| Formula | Space group | Method | ρ [g/cc] | Mean distance to the closest neighbouring atom [Å] | a-axis length [Å] | c-axis length [Å] | Mean bond length between the Pd site and its 4 nearest neighbours [Å] |
|---|---|---|---|---|---|---|---|
| Zr₂PdAl₂ | #127 | r2SCAN | 6.171 | 2.626 | 6.492 | 4.378 | 2.506 |